Calculated properties

r2SCAN+rVV10 gives SrCa2PbTe4 [P4/mmm] an atomic volume of 34.0 Å³ per atom.
r2SCAN+rVV10 predicts that PdSiSe3 [C2/m] has an atomic volume of 23.9 Å³ per atom.
r2SCAN+rVV10 predicts that BiTiSbO6 [P312] has an atomic volume of 12.9 Å³ per atom.
r2SCAN+rVV10 predicts that La4GeI5 [C2/m] has an atomic volume of 38.3 Å³ per atom.
r2SCAN+rVV10 predicts that Be3P2 [P-421m] has an atomic volume of 12.7 Å³ per atom.
r2SCAN+U gives LiCu3Ti2O6 [P63/mcm] an atomic volume of 11.1 Å³ per atom.
r²SCAN gives LiAl3GeSb2 [P3m1] an atomic volume of 24.4 Å³ per atom.
r²SCAN predicts that BaSnGe [P3m1] has an atomic volume of 32.0 Å³ per atom.
r²SCAN gives NiIr3 [Pm-3m] an atomic volume of 13.5 Å³ per atom.
HSE06 gives ZrNbO3N [Pca21] an atomic volume of 10.7 Å³ per atom.
HSE06 predicts that Cs4ZnPbBi2Te2 [Pccm] has an atomic volume of 48.0 Å³ per atom.
r2SCAN+U gives Rb3CuO3 [P21/c] an atomic volume of 19.2 Å³ per atom.